At the r2SCAN ΔSCF on r2SCAN+rVV10 geometries level, an F atom (in F5W; bonded to W; accepting an H bond from O; one of 4 alike) of the adsorbed product of the step O-H* + WF6 → O-WF5* + HF on hydroxylated wurtzite-phase ZnO(10$\bar{1}$0) carrying 3.0 terminal and 3.0 bridging OH with 3.0 co-adsorbed H$_{2}$O per nm² (coverage 0.75 per nm²) (remark: not checked against measurements; the product may have lower forms) shows an initial-state part of the F 1s shift (relative to F bonded to W in gaseous WF6) of -1.68 eV.

According to RPBE//rev-vdW-DF2, the reaction Pt(CH3)3(Cp)* → Pt(CH2)(CH3)2(Cp)* + H* on Si-terminated PtSi(011) (axes b < a < c) precovered with 2.5 H per nm² (1.58 nm² cell) (remark: the reactant is unbound in this method, so this means little) has an activation barrier from the adsorbed reactant of 1.24 eV.

According to r²SCAN, a pair made of Ge substituting for Si and an interstitial Cu atom in alpha-quartz silicon(IV) oxide in P3$_{2}$21 (charge +1, atom: Ge with 4 O at 1.71 to 1.79 Å, part of the defect) has a Bader charge of Ge (ground state) of 2.57 e.

According to r²SCAN, fluorine substituting for oxygen in amorphous gallium zinc oxide with Ga:Zn = 2:1 (at an O site originally bonded to Ga at 1.85 Å, Ga at 2.03 Å, Zn at 2.12 Å, Zn at 2.15 Å) (remark: a learned potential made the glass; not checked against measurements; one site in one model) has a Fermi level, counted upwards from the conduction band minimum, at which the ion takes two electrons and parts into a neutral O vacancy and a distant ion (charge +1) of 0.59 eV.